First-principles data

## cubic antiperovskite Sr$_{3}$BiN (110)/cubic ZnS (110) interface
r²SCAN+rVV10 results
work of interfacial separation: 0.753 J/m2
shortest nearest-neighbour distance across the interface: 2.58 Å
interface dipole potential step ΔV: -2.12 eV

## P63/mmc Mg(0001) on P21/c MoO2(010)
r²SCAN+rVV10 results
work of interfacial separation: 2.07 J/m2
shortest nearest-neighbour distance across the interface: 1.95 Å
contact potential difference Φ(Mg) − Φ(MoO$_{2}$): -2.22 eV